LaInO₃ (space group Ibca) / r2SCAN+rVV10 / calculated density 6.42 g/cm³ / energy above the lowest-energy combination of other phases 168 meV per atom / cohesive energy 5.78 eV per atom
Cu4Te3Se (space group Pmm2), neutral Cu vacancy / r2SCAN meta-GGA / M_tot(with vacancy) − M_tot(pristine) 0.00 Bohr magnetons
CaMg3Si4O12 (space group C2) / r2SCAN meta-GGA / V/N 10.8 Å^3/atom
NaTaN₂ (space group P2/c) / HSE06 hybrid DFT / theoretical minimum direct energy gap 2.57 eV / theoretical band gap including spin-orbit coupling 2.32 eV
cubic antiperovskite Ca₃BiN, without spin polarization / r2SCAN+rVV10 / formation energy per atom -1.25 eV per atom
Sr₄AuZn₃ (space group Pmm2) / r2SCAN meta-GGA / shear modulus 11 GPa / tensile modulus 28 GPa
Ga₂GeO₅(023) slab (space group Cmcm) / r2SCAN meta-GGA / γ_surf 1.13 J m-2
YCuAl₂ (space group R3̄m) / r2SCAN meta-GGA / theoretical band gap 0.00 eV